Computed values

Compound & Space group & experiment & Functional & Static dielectric constant \\
\hline
Na$_3$TlO$_2$ (sodium thallium oxide) & Pnma & - & r2SCAN & 11.2 \\
C$_5$H$_4$MnN$_2$O$_5$ & P2$_1$ & - & r2SCAN+rVV10 and HSE06 & 4.8 \\
AgAlSeS & I2$_1$2$_1$2$_1$ & - & r2SCAN & 8.2 \\
DyAsTe & Pnma & - & r2SCAN & 24.8 \\
K$_2$Na$_4$Be$_2$O$_5$ (potassium sodium beryllium oxide) & P4$_2$/mnm & - & r2SCAN & 6.7 \\
Ba$_3$(CO$_3$)Cl$_4$ & Pnma & - & r2SCAN & 9.5 \\
Ca$_4$MnO$_5$ (calcium manganese oxide) & I4/m & - & r2SCAN+U and HSE06 & 37.5 \\
Ba8Al10O5(BO3)12 & P-1 & - & r2SCAN & 8.1 \\
SrB2Se6 & Cmc21 & - & r2SCAN and r2SCAN+rVV10 & 8.8 \\
SrSnSi$_3$O$_9$ & P-6c2 & - & r2SCAN & 7.3 \\
La3Ga5O12 & Ia-3d & - & r2SCAN & 13.5 \\
ordered Sn$_{0.5}$Ge$_{0.5}$Te & R3m & - & r2SCAN and r2SCAN+rVV10 & 27.5 \\
Ag$_2$P$_2$O$_5$F$_2$ & C2/c & - & r2SCAN and r2SCAN+rVV10 & 5.9 \\
Na$_2$CuP$_2$O$_7$ & C2/c & - & r2SCAN and HSE06 & 4.9 \\
Ag2CuZnF6 & P21/c & - & r2SCAN and HSE06 & 9.0 \\
MgMnF$_6$ (magnesium manganese fluoride) & R-3 & - & r2SCAN+U and HSE06 & 5.2 \\
Mn(SCN)2 & C2/m & - & r2SCAN+rVV10 and HSE06 & 7.7 \\
AlVO$_3$ (aluminum vanadium oxide) & P-1 & - & r2SCAN+U and HSE06 & 15.9 \\
Li$_2$NiO$_2$ (lithium nickel oxide) & Immm & - & r2SCAN+U & 7.9 \\
NiCo3O8 & R-3m & - & r2SCAN+U+rVV10 and HSE06 & 11.6 \\
LiNbO3-type nickel(II) titanate & - & NiTiO3 (R-3): static permittivity = 17.8 (ceramic, microwave frequency (GHz)) & r2SCAN+U and HSE06 & 21.6 \\
Ag$_2$GaAlO$_4$ (silver gallium aluminum oxide) & I-4 & - & r2SCAN & 10.4 \\
51R-silicon carbide & R3m & SiC (4H, P63mc): static permittivity = 9.7 (300 K) & r2SCAN & 9.9 \\
BaFeN$_2$ (barium iron nitride) & Cmce & - & r2SCAN and HSE06 & 20.9 \\